Nb [Im-3m], (001) surface, 9.9 Å film
functional: DFT-PBEsol
density of states N(E) averaged over approximately EF ± 0.2 eV: 1.034 states/eV per atom

Zn4SnGeSi2N8 [#1]
functional: PBE+D3
average volume per atom: 12 A^3/atom